r2SCAN+rVV10 gives La2CuN3 (Immm) a formation enthalpy of -0.96 eV atom⁻¹. DFT (r2SCAN) gives Yb3Ga2As2S2 (R-3m) a magnetic moment of 0.00 Bohr magnetons per atom. DFT (r2SCAN) predicts that KSc3O5 (P-6m2) has a density of 3.59 g/cc and a crystal binding energy relative to isolated atoms of 6.41 eV atom⁻¹. DFT (r2SCAN) predicts that the (100) surface of Pd3B (P21/c) has a vacuum work function of 4.36 eV. DFT (r2SCAN) predicts that Gd2GaTaO7 (Imma) has an atomic volume of 12.3 A^3/atom. DD-RSH-CAM gives NaLiBe3O4 (C2/m) a theoretical bandgap of 9.29 eV. G0W0 with spin-orbit coupling gives Ag2PbO2 (C2/c) a theoretical bandgap of 2.05 eV. r2SCAN+rVV10 predicts that stannite Cu2CoSiS4 has a G of 38 GPa and a Young's modulus of 100 GPa. r2SCAN+U predicts that Ca7BeMn8Te8O48 (P1) (remark: the magnetic order is undecided) has a magnetic moment of 0.17 Bohr magnetons per atom. DFT (r2SCAN) predicts that ordered Ga0.5Al0.5 (P4/nmm) has an atomic volume of 16.7 A^3/atom. hybrid DFT (HSE06) gives perovskite SrHfS3 (Pnma) a theoretical minimum direct band gap of 2.31 eV and a theoretical energy gap including spin-orbit interaction of 2.21 eV. hybrid DFT (HSE06) predicts that scheelite-type CaWO4 has a theoretical minimum direct band gap of 5.83 eV, a density of 6.05 g/cc and an energy relative to the most stable decomposition products of -115 meV atom⁻¹. Measurements on it find a density of 6.062 g/cm³ (scheelite).